Calculated properties

Compound  System  Theory  Remark  Result
Cl-covered Si(001)-2×1  reaction GeH2(g) + Cl* → GeH2Cl* (insertion in a surface bond) at a surface Ge atom next to Si, 2.36 nm² cell  RPBE//r2SCAN+rVV10  not checked against measurements; a barrierless path may exist  Ea from the adsorbed state 0.04 eV; ETS relative to separated reactants 0.21 eV; ΔE‡_rev 1.44 eV; overall barrier height, largest energy difference between any state and a later, higher one 0.21 eV
Si(110) (rest of the surface covered with H)  reaction SiH2Br2(g) → SiH2Br* + Br* (dissociative adsorption) at two bonded surface atoms (bare Si and bare Si), 1.25 nm² supercell  HSE06-D3(BJ)//r2SCAN+rVV10 with a ωB97M-V cluster correction  r2SCAN+rVV10 missed its lab check on barriers  activation energy Ea measured from the adsorbed state 0.05 eV; TS energy relative to isolated reactants -0.57 eV; barrier ΔE‡ to the back reaction 2.11 eV; largest energy rise from any state to any later state along the reaction coordinate 0.05 eV
α-cristobalite SiO2(101) terminated by 4.9 non-geminal single silanol groups per nm²  reaction O-Mg(C5H5)* + NH3 → O-Mg(NH2)* + CpH (co-reactant's ligand exchange; following O-H* + MgCp2 → O-Mg(C5H5)* + CpH; the grafted Mg is bonded to one O and one OH of the surface), 1.63 nm² surface cell  HSE06-D3(BJ)//r2SCAN+rVV10  r2SCAN+rVV10 missed its lab check on barriers  Ea from the adsorbed state 1.45 eV; ETS relative to separated reactants 0.37 eV